Simulation summary

WK2OCl5 [I4mm]
functional: BLYP
remark: doubtful: it includes the strain energy of another functional's geometry
energy of formation: -1.76 eV per atom

LiScBr4 [P2/m]
functional: HSE06+D3
remark: without LO-TO splitting
top optical phonon: 323 cm⁻¹

Ga6ZnIn [P4/mmm]
functional: DFT-PBEsol
density of states within about 0.2 eV of the Fermi level: 0.341 states/eV per atom

CdMg3S4 [R3m], at 0.5 GPa
functional: DFT-HSE06
volume: 23.2 Å³ per atom

Pt2CoAl3 [P4/mmm], -0.75% uniaxial strain along [110]
functional: DFT-r2SCAN
volume: 13.3 Å³ per atom

ordered Cd0.5Zn0.5Se0.5Te0.5 [Pmm2], under biaxial strain of +3% in the (001) plane
functional: DFT-PBEsol
energy relative to the unstrained cell: 7.620 meV/atom
mean in-plane stress, positive in tension: 1.482 GPa

Zn2Cd2BeSe5 [Imm2]
functional: PBEsol+U
theoretical smallest direct gap: 1.144 eV

ordered SrMgZnSi1.5Ge0.5 [C2], at the lattice parameters of Sr2Mg2Au2Si3Ge
functional: DFT-PBEsol
lowest optical phonon at the zone centre (negative if imaginary): 86.02 cm⁻¹

InSiTe2S [C2], 0.5 GPa
functional: r2SCAN+D3(BJ)
lattice constant a: 6.801 Å
lattice constant b: 11.67 Å
lattice constant c: 7.002 Å
density: 5.145 g/cm³
mean distance to the nearest neighbour: 2.403 Å
shortest distance from Te to its first shell of neighbours: 2.509 Å

CaTi2Ir2 [I4/mmm]
functional: DFT-HSE06
bulk modulus: 140 GPa

ordered Cs0.5Rb0.5ZnP [P-3m1]
functional: SCAN
theoretical smallest direct gap: 1.068 eV

Hf3SnO8 [P-43m]
functional: DFT-r2SCAN
lattice constant a: 5.099 Å
density: 9.795 g/cm³
mean distance to the nearest neighbour: 2.058 Å

Pb3Zn2Se5 [R3m]
functional: r2SCAN+rVV10+SOC
volume: 27.1 Å³ per atom

AcCsSe2 [P63/mmc]
functional: SevenNet-l3i5+D3(BJ) (machine-learned potential)
volume: 36.8 Å³ per atom

Mg3Sn3Se5Te [P3m1]
functional: TASK
hole mass (harmonic mean over directions): 0.597 m_e

In2Al [C2/m]
functional: DFT-r2SCAN
remark: without LO-TO splitting
top optical phonon: 178 cm⁻¹

AlGaB2As3P [Pm]
functional: DFT-PBEsol
energy of formation: -0.05 eV per atom

MnCo [Pm-3m]
functional: LAK
remark: doubtful
volume: 12.9 Å³ per atom

cobalt diantimonide [I4/mcm]
functional: AM05
energy of formation: 0.04 eV per atom
observed: CoSb2 (P21/c): formation enthalpy -13 kcal/mol (single crystal, 298 K)

cubic perovskite VCsF3
functional: DFT-PBEsol
volume: 15.2 Å³ per atom

alpha-nitrogen [Pa-3], 4.5 GPa
functional: PBEsol+D3(BJ)
volume: 14.2 Å³ per atom

aluminum nitride [F-43m], under biaxial strain of +3% in the (001) plane
functional: PET-OMat-S (machine-learned potential)
mean lattice thermal conductivity at 300 K: 207.1 W/(m K)
lattice thermal conductivity across the c axis at 300 K: 211.7 W/(m K)
lattice thermal conductivity along the c axis at 300 K: 197.9 W/(m K)
mean lattice thermal conductivity at 300 K with a single isotope of each element: 207.3 W/(m K)
observed: unstrained AlN (P63mc): thermal conductivity 170 W/(m K) (packaging material), thermal conductivity 250 W/(m K) (ceramic); unstrained AlN (wurtzite, P63mc): thermal conductivity 260 W/(m K)

InAuNi [Imma], ε = +3% along [010], all other strain components zero
functional: DFT-HSE06
remark: without LO-TO splitting
top optical phonon: 227 cm⁻¹

PbHf2GeO8 [Cmm2]
functional: DFT-r2SCAN
hole mass (harmonic mean over directions): 1.947 m_e